{"formula": "Ta4NiS8", "sg": "P-3m1", "xc": "PBE", "D(E) averaged from about 0.4 eV below to about 0.4 eV above EF [states/eV per atom]": 0.555}